Simulation summary

crystal, space group, system, method, remark, "log₁₀ ceq (dissolved S atoms per host atom, T = 100 °C)", "log₁₀ ceq (dissolved S atoms per host atom, T = 400 °C)", "log₁₀ ceq (dissolved S atoms per host atom, T = 800 °C)"
Co, No. 225, "S bound to a monovacancy, 1 bar S₂ atmosphere, ferromagnetic host with equilibrium vacancy content, ignoring any compound formation", PBEsol on rescaled RPBE geometries, "not checked against measurements; it has a very soft mode at the vacancy, so its vibrations are rough; beyond the dilute limit, so only a formal value", 5.2, 1.7, 0.2
Al, No. 225, "S bound to a monovacancy, vacancies in thermal equilibrium, H₂S and H₂ partial pressures of 1 bar each, neglecting compound formation", RPBE on rescaled r²SCAN geometries, not checked against measurements, -14.3, -8.3, -5.3
TiSi, No. 62, "sulfur interstitial defect (Sᵢ), H₂S and H₂ partial pressures of 1 bar each, compound formation neglected", r²SCAN, not checked against measurements, -46.6, -27.2, -18.1